At the r²SCAN level, TaIrAl2 (No. 225) shows a crystal density of 11.81 g/cm³, an energy above the lowest-energy combination of other phases of 390 meV atom⁻¹, an E_coh of 5.92 eV/atom and an electronic density of states at the Fermi level N(EF) of 0.449 per eV per atom. According to r²SCAN, AgPbO2 (No. 12) has an ε∞ of 6.74, a lowest optical phonon frequency at Γ of 55 1/cm, a wavenumber of the highest vibrational mode at the Brillouin zone center with TO–LO splitting of 572 1/cm and an average frequency of the IR-active modes of 92 1/cm.